{"compound": "Hg1 Na1 O4 V1", "space_group": "Cmcm", "method": "PBE+U", "lattice parameter a [Å]": 6.449, "lattice constant b [Å]": 9.006, "lattice constant c [Å]": 7.408}
{"compound": "In2 P1 Sb1", "space_group": "R3m", "method": "PET-MAD-S 1.6 (machine-learned potential)", "lowest Γ-point phonon frequency excluding acoustic modes (imaginary reported as negative) [1/cm]": 43.39}
{"compound": "La1 Na1 O6 Ti2", "space_group": "I-42m", "method": "DFT (PBEsol)", "lowest Γ-point phonon frequency excluding acoustic modes (imaginary reported as negative) [1/cm]": -63.69, "mean clamped-ion dielectric constant": 6.609, "long-wavelength index of refraction (isotropic average)": 2.571, "linear birefringence (e-ray index minus o-ray index)": 0.023}
{"compound": "La2NiAlO6", "space_group": "P4/mmm", "method": "DFT (PBEsol)", "volume per atom [A^3/atom]": 11}
{"compound": "WAl", "space_group": "Cmmm", "method": "PET-OMAD-S (machine-learned potential)", "remark": "without LO-TO splitting", "highest Γ-point phonon frequency [1/cm]": 353}
{"compound": "smithsonite (ZnCO3)", "system": "under biaxial strain of +2.25% in the (0001) plane", "method": "DFT (PBEsol)", "lattice strain perpendicular to the (0001) planes [%]": -2.242}
{"compound": "Ge1 S4 Sn1", "space_group": "Cmmm", "method": "PBE+D3(BJ)", "remark": "doubtful: it includes the strain energy of another functional's geometry", "heat of formation [eV/atom]": -0.2}
{"compound": "WC-type HfN", "method": "DFT (PBEsol)", "near-Fermi-level density of states (DOS, window half-width ≈ 0.2 eV) [states/eV per atom]": 0.779, "Fermi velocity averaged over the Fermi surface [10⁵ m/s]": 3.400}
{"compound": "Zr2TiPtSi4", "space_group": "Pm", "method": "WC", "near-Fermi-level density of states (DOS, window half-width ≈ 0.2 eV) [states/eV per atom]": 0.483}
{"compound": "Cr1 Mn1 O3", "space_group": "R-3", "method": "DFT (PBE)", "D_calc [g/cm³]": 5.188, "mean nearest-neighbour distance [Å]": 1.977, "lattice parameter a [Å]": 5.039, "lattice constant c [Å]": 13.53, "average distance from the Mn site to its 3 nearest neighbors [Å]": 1.977}
{"compound": "Al3 Ni1 Pt1", "space_group": "P3m1", "system": "under biaxial strain of -1.5% in the (11-20) plane", "method": "r2SCAN meta-GGA", "volume per atom [A^3/atom]": 15}
{"compound": "tetragonal BaTiO3", "space_group": "P4mm", "system": "-1.5% biaxial strain in the (100) plane", "method": "rigid-ion Morse (force field)", "remark": "doubtful", "energy relative to the unstrained structure [meV atom⁻¹]": 3.938, "avg. in-plane stress (+ = tension) [GPa]": -3.368}